crystal	space group	theory	electronic dielectric permittivity εel (r2SCAN meta-GGA)	measured
thallium hexachlorostannate	Fm3̄m	r2SCAN meta-GGA	3.75	-
lithium potassium molybdate	Cc	r2SCAN meta-GGA	2.63	-
Ca2Si	Fm-3m	r2SCAN meta-GGA	9.70	-
tetragonal lithium metaborate	-	r2SCAN meta-GGA	2.81	-
BaC4O4	C2/m	r2SCAN meta-GGA	3.06	-
Na₂Ca₃I₈	R3̄m	r2SCAN meta-GGA	3.19	-
Na₂SnSb₂	I4̄2d	r2SCAN meta-GGA	10.81	-
LiSbS₂	C2/c	r2SCAN meta-GGA	9.33	-
sodium zirconium phosphate	R3̄c	r2SCAN meta-GGA	2.84	-
NaCaSb	F4̄3m	r2SCAN meta-GGA	6.04	-
tritin tetroxide	P2₁/c	r2SCAN meta-GGA	5.62	-
gallium selenide	P3̄m1	r2SCAN meta-GGA	6.83	GaSe (phase not stated): electronic permittivity 7.443 (high frequency)
Cs₃Nb(O₂)₄	I4̄2m	r2SCAN meta-GGA	2.88	-
cesium magnesium fluoride	Pm3̄m	r2SCAN meta-GGA	2.36	-
Li₂NbSbO₆	P1̄	r2SCAN meta-GGA	3.64	-
BiGaO₃	Cm	r2SCAN meta-GGA	5.08	-